Computed values

1. K3Cu2PdBr9 (P-3m1): r2SCAN+U+rVV10 DOS(EF) 0.24 per eV per atom
2. LiPbMnCl6 (P-31c): r2SCAN+U DOS(EF) 0.38 per eV per atom
3. Ti4GaAl5 (P4/m): r²SCAN DOS(EF) 0.56 per eV per atom
4. HfTiSi2 (P21/m): r²SCAN DOS(EF) 0.23 per eV per atom
5. Ba2Sr8Mg (P4/mmm): r²SCAN DOS(EF) 0.45 per eV per atom
6. Mn6Ga2N (P4/mmm): r²SCAN DOS(EF) 0.61 per eV per atom
7. Y2Rh5SiB2 (P4/mbm): r²SCAN DOS(EF) 0.19 per eV per atom
8. Zr3C2As (P63/mmc): r²SCAN DOS(EF) 0.33 per eV per atom
9. Sr2MnPt4Sb3 (P-4m2): r²SCAN DOS(EF) 0.42 per eV per atom
10. Ba6RhAu2S (R3): r²SCAN DOS(EF) 0.73 per eV per atom
11. Ni6Ga2H (Fm-3m): r²SCAN DOS(EF) 0.66 per eV per atom
12. Y3In2Al (Cmmm): r²SCAN DOS(EF) 0.42 per eV per atom
13. EuMgAg5 (I-4m2): r²SCAN DOS(EF) 0.47 per eV per atom
14. Ta2NiRu (I4/mmm): r²SCAN DOS(EF) 0.63 per eV per atom
15. Au6Zn5Sn (P2/m): r²SCAN DOS(EF) 0.25 per eV per atom
16. CaIn2Sb2 (P63/mmc): r2SCAN+rVV10 DOS(EF) 0.033 per eV per atom